Formula & Space group & Method & Result & expt. \\
\hline
monoclinic CrRuSb6 & C2/m & r2SCAN+rVV10 & magnetisation 0.19 T; spin polarisation at Fermi level -31 % & - \\
monoclinic CaUBr6 & C2/c & r2SCAN+rVV10 & magnetisation 0.082 T & - \\
cubic CuRuO3 & Im-3 & r2SCAN+U & magnetisation 0.35 T; spin polarisation at Fermi level -100 % & - \\
rhombohedral SrAlF6 & R-3m & DFT-r2SCAN & magnetisation 0.12 T; spin polarisation at Fermi level -100 % & - \\
tetragonal Nb9WO25 & P4/n & r2SCAN+U & magnetisation 0.023 T; spin polarisation at Fermi level 75 % & - \\
monoclinic Eu2InNbO6 & P21/c & DFT-r2SCAN & magnetisation 1.23 T & - \\
hexagonal La5NiPb3 & P63/mcm & DFT-r2SCAN & magnetisation 0.030 T; spin polarisation at Fermi level 42 % & - \\
monoclinic K2TlCeSe4 & P2/m & r2SCAN+rVV10 & magnetisation 0.035 T; spin polarisation at Fermi level 79 % & - \\
monoclinic Sc2Cr4Ni3C3 & C2/c & DFT-r2SCAN & magnetisation 0.57 T; spin polarisation at Fermi level 12 % & - \\
tetragonal Ag2MnAlS4 & I-4 & DFT-r2SCAN & magnetisation 0.27 T; spin polarisation at Fermi level 100 % & - \\
orthorhombic K2MnO4 & Pnma & r2SCAN+U & magnetisation 0.10 T & - \\
cubic FeNi & Fd-3m & DFT-r2SCAN & magnetisation 1.82 T; spin polarisation at Fermi level -67 % & FeNi (fcc, Fm-3m): saturation magnetisation 1.6 T \\